DFT results

crystal & case & theory & remark & reaction energy for dissociation at 0 K [eV] \\
\hline
gas-phase dissociation MoCl5(NHtBu)⁻ (in loosely held pieces) → MoCl5 + NHtBu⁻ & - & ωB97M-V//ωB97X-D3(BJ) & not checked against measurements; far from the other functionals & 5.82 \\
gas-phase reaction AsOBr2⁻ → AsOBr + Br⁻ & - & ωB97M-V//ωB97X-D3(BJ) & not checked against measurements & 1.73 \\
the gas-phase dissociation CH3CHFCH3⁺ → iPr + F⁺ & parent molecule: 2-fluoropropane & ωB97M-V//ωB97X-D3(BJ) & not checked against measurements & 11.57 \\
gas-phase dissociation Nb(NtBu)(NEt2)3⁻ → Nb(NEt2)3⁻ + NtBu & - & ωB97M-V//ωB97X-D3(BJ) & not checked against measurements; the double hybrid and the other functionals disagree & 5.36 \\
gas-phase dissociation SnH2⁺ (in loosely held pieces) → SnH⁺ + H & - & ωB97M-V//ωB97X-D3(BJ) & not checked against measurements & 2.14 \\
the gas-phase dissociation TeO⁻ → Te + O⁻ & - & ωB97M-V//ωB97X-D3(BJ) & not checked against measurements & 3.84 \\
the gas-phase dissociation BMe(NMe2)⁺ → BMe⁺ + NMe2 & - & ωB97M-V//ωB97X-D3(BJ) & not checked against measurements & 7.28 \\
the gas-phase dissociation SbH2(OMe)⁻ → SbH2 + OCH3⁻ & - & ωB97M-V//ωB97X-D3(BJ) & not checked against measurements & 1.21 \\